Simulation summary

- MgCu7S6Se2 in P3m1: DFT (LDA) electronic density of states near the Fermi level (within about 0.4 eV) 0.718 states/eV per atom
- Hg4TeSeS2 in Fmm2, on the lattice of In4TeSeS2: DFT-PBE (remark: doubtful) electronic density of states near the Fermi level (within about 0.2 eV) 0.252 states/eV per atom
- Hf2CN in P4/mmm, -0.8% biaxial strain in the (001) plane: DFT-PBEsol min. optical phonon freq. at Γ (imag. as negative) 160.2 1/cm
- MgAl2S2Se2 in I41md: PET-OMAD-S (machine-learned potential) elastic stiffness c44 33.00 GPa
- ordered InTa0.5Nb1.5Ge2Sb in I4mm: WC electronic density of states near the Fermi level (within about 0.4 eV) 0.548 states/eV per atom
- R-phase BiFeO3, (0001) biaxial strain, ε = +1.5%: DFT-PBE theoretical Eg (direct) 1.054 eV
- Y2GeSiO7 in Cm, (010) biaxial strain, ε = +1%: GW (G₀W₀@PBE) theoretical Eg (direct) 6.477 eV
- ScLuAl2Se6 in P2_1/c: DFT (r2SCAN) electron effective mass m* 1.28 m0